Computed values

Within PET-OMat-S (machine-learned potential), HfTi5C2 (Pm) is found to have a frequency of the lowest Γ-point optical mode (negative values denote imaginary frequencies) of 42.84 cm-1.

Nb8Fe (Fmmm) was studied in MEAM (force field), where its frequency of the lowest Γ-point optical mode (negative values denote imaginary frequencies) equals 77.84 cm-1.

YWF6 (Fm-3m) was studied in GGA-PBEsol (remark: doubtful: two programs disagree under PBEsol), where its frequency of the lowest Γ-point optical mode (negative values denote imaginary frequencies) equals 56.95 cm-1.

Mn2Pd4InBi (R-3m) was studied in MACE-MPA-0 (machine-learned potential), where its frequency of the lowest Γ-point optical mode (negative values denote imaginary frequencies) equals 47.49 cm-1.

TaAu5 (P4/mmm) was studied in PET-OMat-S (machine-learned potential), where its frequency of the lowest Γ-point optical mode (negative values denote imaginary frequencies) equals 30.65 cm-1.

Within MACE-MPA-0 (machine-learned potential), In3Ga2As3Sb2 (Imm2) is found to have a frequency of the lowest Γ-point optical mode (negative values denote imaginary frequencies) of 37.03 cm-1.

Within DFT-LDA, FePd7 (Fm-3m) is found to have a frequency of the lowest Γ-point optical mode (negative values denote imaginary frequencies) of 74.27 cm-1.

SrMg6Al2 (P4/mmm) was studied in PET-OMAD-S (machine-learned potential), where its frequency of the lowest Γ-point optical mode (negative values denote imaginary frequencies) equals 100.5 cm-1.

Mg3Pt2In2 (R-3m) was studied in GGA-PBEsol, where its frequency of the lowest Γ-point optical mode (negative values denote imaginary frequencies) equals 53.97 cm-1.

Within MACE-MPA-0 (machine-learned potential), CsLaTe2 (P63/mmc) is found to have a frequency of the lowest Γ-point optical mode (negative values denote imaginary frequencies) of 22.97 cm-1.

Ba5Sb2OSe (P4/mmm) was studied in MACE-MPA-0 (machine-learned potential), where its frequency of the lowest Γ-point optical mode (negative values denote imaginary frequencies) equals -37.97 cm-1.

Within PET-OMat-S (machine-learned potential), CoTi2Te4 (C2/m) is found to have a frequency of the lowest Γ-point optical mode (negative values denote imaginary frequencies) of 64.38 cm-1.